With a device simulation on DFT inputs, we obtain for Ag2ZnSiTe4 (I-4) (wavelength: 630, thickness: 500, diameter: 5, bias: 0, gap: HSE06, bands: semilocal, electron mobility: 700, hole mobility: 80) (remark: with an input set by hand) a mobility of electrons in the photodiode of 700.0 cm²/(V s) and a mobility of holes in the photodiode of 80.0 cm²/(V s).